DFT results

With rev-vdW-DF2, we obtain for C2H5 on the Ru(0001) surface at a 2,4-dimethylpentadienyl precoverage of 1.3 nm⁻² (1.59 nm² cell, dmpd: 2,4-dimethylpentadienyl) a net Bader charge of the adsorbate of -0.32 e, a Δφ on adsorption of -0.18 eV and an upper end of the adsorbate's harmonic vibrational spectrum of 3011 cm-1.
With r²SCAN+rVV10, we obtain for W(CO)6 on the rutile SnO2(110) facet, hydroxylated with 4.7 terminal and 4.7 bridging OH per nm² (undissociated, 0.78 molecules/nm²) a net Bader charge of the adsorbate of -0.01 e and a vacuum level shift upon adsorption of -0.05 eV.
Calculations on O2 adsorbate on non-crystalline Ta2O5 with an areal density of 4.7 OH groups per nm² (undissociated, 0.79 molecules/nm²) with r²SCAN+rVV10 (remark: one small patch, and a learned potential made the glass; the surface is metastable, as it has a lower form) yield a net Bader charge of the adsorbate of -0.01 e, a vacuum level shift upon adsorption of 0.01 eV and an absolute value of the Hirshfeld magnetic moment on the adsorbate of 1.98 μ_B.
Calculations on SiH3SiH2 adsorbed on Mo(321) precovered with 10.8 F per nm² (1.11 nm² cell) with rev-vdW-DF2 (remark: an adsorbed state may be short-lived) yield a net Bader charge of the adsorbate of -0.25 e, a Δφ on adsorption of 0.12 eV and an upper end of the adsorbate's harmonic vibrational spectrum of 2193 cm-1.
With rev-vdW-DF2, we obtain for Co(tmeda)Cl2 adsorbed on Si-terminated CoSi2(111) precovered with 5.4 CH3 per nm² (1.49 nm² cell, tmeda: tetramethylethylenediamine) (remark: the surface itself rearranges) a net Bader charge of the adsorbate of -0.89 e, a Δφ on adsorption of -0.53 eV and an upper end of the adsorbate's harmonic vibrational spectrum of 3061 cm-1.
Calculations on NH2 adsorbed on Si(111), with one OH on each top Si atom (coverage 0.87 per nm², intact) with r²SCAN+rVV10 (remark: an idealized termination; some Bader basins are ill defined) yield a net Bader charge of the adsorbate of -0.78 e.
Calculations on Hf(CH3O)(MeCp)2(CH2) adsorbed on Hf/N-terminated HfN(100) with rev-vdW-DF2 yield a net Bader charge of the adsorbate of -0.82 e, a work function change upon adsorption at one adsorbate per 1.54 nm² of -0.45 eV and an upper end of the adsorbate's harmonic vibrational spectrum of 3173 cm-1.
With rev-vdW-DF2, we obtain for SiH2I2 adsorbed on Si-terminated NiSi2(111) precovered with 7.8 Cl per nm² (1.15 nm² cell) a net Bader charge of the adsorbate of 0.04 e, a Δφ on adsorption of -0.05 eV and an upper end of the adsorbate's harmonic vibrational spectrum of 2196 cm-1.
Calculations on HNMe2 adsorbed on bare amorphous HfO2 (undissociated, 0.84 molecules/nm²) with r²SCAN+rVV10 (remark: one small patch, and a learned potential made the glass) yield a net Bader charge of the adsorbate of 0.11 e and a vacuum level shift upon adsorption of -0.83 eV.
With r²SCAN+rVV10, we obtain for RuCp2 adsorbed on bare anatase TiO2(001) (undissociated, 0.78 molecules/nm²) (remark: the real surface's reconstruction is left out; the surface is metastable, as it has a lower form; a bond of the surface opens) a net Bader charge of the adsorbate of 0.12 e and a vacuum level shift upon adsorption of -0.48 eV.
Calculations on RhCl(CO)2 on Al/Rh-terminated RhAl(110) at an initial Al adatom coverage of 15.8 × 10¹⁴ cm⁻² (supercell area of 1.01 nm²) with rev-vdW-DF2 (remark: the surface itself rearranges; a bond is so stretched that an adsorbate may be little more than its pieces; an adsorbed state may be short-lived; it may split as it lands) yield a net Bader charge of the adsorbate of -2.34 e, a Δφ on adsorption of 0.83 eV and an upper end of the adsorbate's harmonic vibrational spectrum of 1992 cm-1.
With rev-vdW-DF2, we obtain for TiCpCl3 adsorbed on Si-terminated C54-TiSi2(111) precovered with 5.1 I per nm² (supercell area of 1.36 nm²) a net Bader charge of the adsorbate of -0.06 e, a Δφ on adsorption of -0.43 eV and an upper end of the adsorbate's harmonic vibrational spectrum of 3165 cm-1.
With rev-vdW-DF2, we obtain for AlH(CH3)2 on Al/Ir-terminated IrAl(110) with 7.8 preadsorbed Cl atoms/nm² (supercell area of 1.02 nm²) (remark: an adsorbed state may be short-lived; it may split as it lands) a net Bader charge of the adsorbate of 0.47 e, a Δφ on adsorption of -0.14 eV and an upper end of the adsorbate's harmonic vibrational spectrum of 3068 cm-1.
With r²SCAN+rVV10, we obtain for adsorbed ruthenocene on an adsorbate-free IrO2(110) surface (undissociated, 0.83 molecules/nm²) (remark: partly dissociated, with a bond stretched by over 18%; distant slab atoms move, so it may depend on the cell's size; the thin slab distorts) a net Bader charge of the adsorbate of 1.24 e and a ΔΦ of -1.64 eV.
Calculations on OH on a bare zinc-blende-phase ZnS(110) slab (undissociated, 0.82 molecules/nm²) with r²SCAN+rVV10 (remark: the gap nearly closes, so it's sensitive to the cell and method) yield a net Bader charge of the adsorbate of -0.64 e, a vacuum level shift upon adsorption of 0.12 eV and an absolute value of the Hirshfeld magnetic moment on the adsorbate of 0.04 μ_B.
With rev-vdW-DF2, we obtain for CCHCHCHCCC on the mixed aluminum/ruthenium-terminated RuAl (110) surface a net Bader charge of the adsorbate of -2.08 e, a work function change upon adsorption at one adsorbate per 1.01 nm² of -0.38 eV and an upper end of the adsorbate's harmonic vibrational spectrum of 3078 cm-1.
Calculations on SiMe4 adsorbed on fluorinated bixbyite Y2O3(111), with 3.1 bridging F per nm² (undissociated, 0.52 molecules/nm²) with r²SCAN+rVV10 yield a net Bader charge of the adsorbate of 0.00 e and a vacuum level shift upon adsorption of -0.24 eV.
Calculations on GeH4 adsorption on clean P6_3mc ZnO(10-10) (undissociated, 0.75 molecules/nm²) with r²SCAN+rVV10 (remark: at best metastable, as a reacted form is lower in r2SCAN+rVV10) yield a net Bader charge of the adsorbate of 0.08 e and a vacuum level shift upon adsorption of -0.46 eV.
Calculations on MeCp adsorbed on Rh(100) with rev-vdW-DF2 yield a net Bader charge of the adsorbate of -0.16 e, a work function change upon adsorption at one adsorbate per 1.16 nm² of -0.82 eV and an upper end of the adsorbate's harmonic vibrational spectrum of 3097 cm-1.
Calculations on HF* on Mo3Si(110) (Si-terminated) with 17.7 F per nm² pre-adsorbed (supercell area of 1.35 nm²) with rev-vdW-DF2 (remark: the surface itself rearranges) yield a net Bader charge of the adsorbate of 0.00 e, a Δφ on adsorption of 0.31 eV and an upper end of the adsorbate's harmonic vibrational spectrum of 3858 cm-1.
With r²SCAN+rVV10, we obtain for WF6 adsorbed on bare Re(0001) (coverage 0.95 per nm², intact) (remark: partly dissociated, with a bond stretched by over 18%; at best metastable, as a reacted form is lower in r2SCAN+rVV10) a net Bader charge of the adsorbate of -1.30 e and a ΔΦ of 0.79 eV.
With rev-vdW-DF2, we obtain for ScCp2 adsorbed on Sc/Si-terminated ScSi(010) (axes c < a < b) a net Bader charge of the adsorbate of -0.51 e, a work function change upon adsorption at one adsorbate per 1.6 nm² of -0.13 eV and an upper end of the adsorbate's harmonic vibrational spectrum of 3156 cm-1.
With rev-vdW-DF2, we obtain for Al(C2H5)3 adsorbate on the Al-terminated θ-CuAl2(001) surface carrying 2.2 hfac nm⁻² (1.83 nm² cell, hfac: hexafluoroacetylacetonate) (remark: the layer rearranges into a lower form than its reference; the search may have missed a lower arrangement of the layer) a net Bader charge of the adsorbate of 0.05 e, a Δφ on adsorption of -0.09 eV and an upper end of the adsorbate's harmonic vibrational spectrum of 3002 cm-1.
Calculations on MoCl5 on hydroxylated β-Ga2O3(010) (5.8 terminal and 5.8 bridging OH per nm²) (undissociated, 0.73 molecules/nm²) with r²SCAN+rVV10 (remark: at best metastable, as a reacted form is lower in r2SCAN+rVV10; a bond of the surface opens) yield a net Bader charge of the adsorbate of -0.51 e, a vacuum level shift upon adsorption of 0.94 eV and an absolute value of the Hirshfeld magnetic moment on the adsorbate of 1.02 μ_B.
With rev-vdW-DF2, we obtain for PtCl2(CO)2 adsorbed on Si-terminated PtSi(011) (axes b < a < c) carrying 2.5 preadsorbed H per nm² (supercell area of 1.58 nm²) (remark: a pose with a barely broken bond is lower; an adsorbed state may be short-lived; it may split as it lands) a net Bader charge of the adsorbate of -1.34 e, a Δφ on adsorption of 0.33 eV and an upper end of the adsorbate's harmonic vibrational spectrum of 2067 cm-1.
With rev-vdW-DF2, we obtain for N2 adsorbed on Ir(211) precovered with 9.1 NH per nm² (1.09 nm² cell) (remark: the layer rearranges into a higher form than its reference, and a lower one may exist) a net Bader charge of the adsorbate of -0.25 e, a Δφ on adsorption of 0.31 eV and an upper end of the adsorbate's harmonic vibrational spectrum of 2108 cm-1.
With rev-vdW-DF2, we obtain for NiCl on Ni/Si-terminated NiSi(111) at an initial Ni adatom coverage of 7.8 × 10¹⁴ cm⁻² (supercell area of 1.16 nm²) a net Bader charge of the adsorbate of -0.51 e, a Δφ on adsorption of 0.11 eV and an upper end of the adsorbate's harmonic vibrational spectrum of 282 cm-1.
With r²SCAN+rVV10, we obtain for Mo(CO)6 adsorption on GaN(0001) covered by OH on 0.75 and H2O on 0.25 of the top Ga atoms (undissociated, 0.95 molecules/nm²) (remark: the slab has an unscreened polarization field; the surface is metastable, as it has a lower form) a net Bader charge of the adsorbate of -0.01 e and a vacuum level shift upon adsorption of -0.05 eV.
Calculations on PH2 adsorbate on Ni2Al3(10-11), Al-terminated with rev-vdW-DF2 yield a net Bader charge of the adsorbate of -0.82 e, a work function change upon adsorption at one adsorbate per 1.21 nm² of -0.11 eV and an upper end of the adsorbate's harmonic vibrational spectrum of 2314 cm-1.
With r²SCAN+rVV10, we obtain for WF6 adsorbed on bare tetragonal SrTiO3(001), TiO2-ended (coverage 0.83 per nm², intact) (remark: the real surface's reconstruction is left out; at best metastable, as a reacted form is lower in r2SCAN+rVV10) a net Bader charge of the adsorbate of -0.42 e and a vacuum level shift upon adsorption of 1.18 eV.
Calculations on Si2H6 adsorbed on Ru/Si-terminated CsCl-type RuSi(110) precovered with 7.2 Cl per nm² (0.97 nm² cell) with rev-vdW-DF2 (remark: the surface itself rearranges; the layer rearranges into a higher form than its reference, and a lower one may exist) yield a net Bader charge of the adsorbate of 0.33 e, a Δφ on adsorption of -0.40 eV and an upper end of the adsorbate's harmonic vibrational spectrum of 2162 cm-1.
Calculations on OH adsorbed on chlorinated α-Al2O3(0001), with 5.1 terminal Cl and 5.1 bridging OH per nm² (undissociated, 0.73 molecules/nm²) with r²SCAN+rVV10 yield a net Bader charge of the adsorbate of -0.55 e, a vacuum level shift upon adsorption of -0.30 eV and an absolute value of the Hirshfeld magnetic moment on the adsorbate of 0.37 μ_B.